Calculated properties

the reactant complex of the gas-phase ligand exchange ScH2Br + AlH3 → ScH3 + AlH2Br, singlet | PW6B95-D3(BJ)//ωB97X-D3(BJ) (remark: not checked against measurements) | enthalpy at 298 K relative to the separated reactants: -190.0 kJ/mol
In-Ga-Zn oxide (amorphous, 2:1:3 metal atomic ratio), O atom (bonded to 2 In and 2 Zn at 1.96 to 2.20 Å), pristine structure from quench run 5 | r²SCAN with semicore states (remark: such values missed their lab check; a learned potential made the glass) | quadrupole coupling C_Q of ¹⁷O: -2.38 MHz
decomposition of Si3H8* to SiH3SiHSiH3* + H* over Co/Si-terminated CoSi(100) in the presence of coadsorbed CO (3.4 nm⁻²), in-plane cell area 1.17 nm² | RPBE//rev-vdW-DF2 (remark: the barrier may be too low, as DFT didn't follow the whole path; the top lies below the separated reactants or products) | energy of the transition state relative to the gas-phase reactant: -1.00 eV
a shorted capacitor of wurtzite Al0.67Sc0.33N (0001) between Pt(111) electrodes, 8 cation planes thick, ordered alloy with zigzag chains of the rarer cation, fcc Pt strained to fit the film, abrupt single-domain model, with 1 N removed and 1 O added for each outermost cation at its top interface, polarized away from the top interface, planes counted from the interface that the polarization points away from | r²SCAN+rVV10 (remark: not checked against measurements) | out-of-plane polar cation-anion offset in cation plane 8: 0.57 Å
Sc diffusion along the coincident-site Rh(111)/SiO2(0001) heterointerface (O-terminated α-quartz SiO2), 13:4 coincidence cell, rotation angle 13.9°, SiO2 strained by -1.5% and -1.5% | RPBE (remark: the same calculation in r2SCAN missed its lab check; an idealized interface; metastable, as the host can rebuild around the defect) | energy of the substitutional Sc above the most stable state of Sc there: 0.00 eV | energy of the pair of substitutional Sc and a vacancy on Rh sites above the most stable state of Sc there: 0.20 eV | energy of the Sc interstitial or interstitialcy above the most stable state of Sc there: 0.05 eV
hydroxylated α-Al2O3(0001) surface with 15.3 bridging OH groups per nm², C atom (in C5CrO5; bonded to O and Cr; one of 5 alike) of the adsorbed product of the step Cr(CO)6 → Cr(CO)5* + CO, adsorption density 0.73 nm⁻² | r²SCAN ΔSCF on r²SCAN+rVV10 geometries (remark: its lab check passed, but had no case like this; the product may have lower forms; less sure, as electrons probably drifted into a level that the hole pulls down) | core-level C 1s binding energy (from the vacuum level of the adsorbate-free surface, calibrated to one measured line): 291.41 eV
bare CoSi2(111), ending in a Si-Co-Si trilayer, ordered monolayer of the thiol C6H6S (R-SH → RS* + ½ H2, R = phenyl), areal density 4.1 nm⁻², 2-molecule supercell | optB88-vdW on rev-vdW-DF2 geometries (remark: not checked against measurements; noisy by about 0.05 eV) | work function of the uncoated surface: 5.31 eV
cubic boron arsenide [F-43m], copper at the boron position, spin-polarized, total moment 2 μB at charge state 0 and 1 μB at charge state -1 | HSE06 (remark: the spin is unsure) | mass-weighted displacement ΔQ between the charge states (0/-1): 1.34 amu^½ Å | largest displacement of an atom between the charge states (0/-1): 0.07 Å
Ru atom migration along the coincidence-matched Ir(111)/TiN(111) heterointerface with Ti-terminated TiN, 16:13 coincidence cell, rotation angle 13.9°, TiN strained by 0.8% and 0.8% | r2SCAN (remark: this method missed its lab check; an idealized interface; metastable, as the host can rebuild around the defect) | energy of the pair of substitutional Ru and a vacancy on Ir sites above the most stable state of Ru there: 1.17 eV
thermal ALD of MoSi2 on Mo/Si-terminated tetragonal MoSi2(110) from MoOCl4, then SiH4, doses: 10 Pa for 2 s then 100 Pa for 10 s, with 5 s purges | a mean-field microkinetic model on r²SCAN+rVV10//rev-vdW-DF2 (worse than guessing on published processes) (remark: this model missed its lab check; some by-products' volatility is assumed; no growth of MoSi2, with solid SiO2 favoured; that may be false, as this functional puts deposition too far uphill) | net Mo growth per cycle (400 °C): 0.00 atoms/nm² | net Si growth per cycle (400 °C): 0.00 atoms/nm²
Ti5Si3 [P63/mcm], interstitial Cr | PBEsol on r²SCAN geometries | magnetic moment of Cr: 0.96 μB
the first transition state in the aqueous cleavage of the Si-N bond of Si(OH)3-NHSiH3 (a cluster model of silicon nitride) by HF, no further explicit waters, etchant at 1 mol/L, associative path; at this point: Si-F forms and H transfer | ωB97M-V/SMD//B3LYP-D4 | Si-N Wiberg bond order (bond to the leaving group): 0.53 | intrinsic atomic orbital charge on the central Si: 1.93 e | intrinsic atomic orbital charge on the leaving N: -0.97 e | Si-F Wiberg bond order (forming bond): 0.13
amorphous In-Ga oxide (In:Ga = 1:2), In atom (bonded to 6 O; to 5 O without the defect; 2.84 Å from the defect) at an O vacancy (charge +2; the missing O was bonded to 3 Ga; nearest metals Ga at 1.9 Å, Ga at 2.2 Å, Ga at 2.6 Å, In at 2.8 Å and Ga at 3.1 Å) | LAK on r²SCAN geometries (remark: such values missed their lab check, which had only other elements; a learned potential made the glass; includes a lasting rearrangement of the glass) | quadrupole coupling C_Q of ¹¹⁵In: 141 MHz
single Ta adatom at a type-A step edge (square microfacet) of Pt(111) | RPBE (remark: the same calculation in r2SCAN+rVV10 missed its lab check on barriers; the adatom is metastable, as it's lower once it enters or rearranges the surface) | hopping barrier on the upper terrace: 0.085 eV | hopping barrier along the step's foot: 0.949 eV | barrier for descending the step by a hop, from its upper edge: 1.326 eV | Ehrlich-Schwoebel barrier by a hop (descent saddle less terrace saddle): 1.093 eV | barrier for descending the step by exchange, from its upper edge: 0.012 eV | Ehrlich-Schwoebel barrier by exchange (descent saddle less terrace saddle): -0.221 eV
gaseous Si(SiMe3)F3, name: trifluoro(trimethylsilyl)silane | G0W0@ωB97X-D3(BJ)//ωB97X-D3(BJ) | binding energy of occupied level 1 (counted from the highest, with levels of like energy grouped): 10.8 eV | binding energy of occupied level 2 (counted from the highest, with levels of like energy grouped): 11.6 eV | binding energy of occupied level 3 (counted from the highest, with levels of like energy grouped): 14.1 eV | binding energy of occupied level 4 (counted from the highest, with levels of like energy grouped): 14.3 eV | binding energy of occupied level 5 (counted from the highest, with levels of like energy grouped): 14.9 eV | binding energy of occupied level 6 (counted from the highest, with levels of like energy grouped): 15.1 eV
Zr transport along the Σ11 (113)/[1-10] symmetric tilt grain boundary in face-centred cubic Rh | PBEsol (remark: the same calculation in r2SCAN missed its lab check) | segregation energy from its most stable site in bulk Rh (negative if bound): -0.32 eV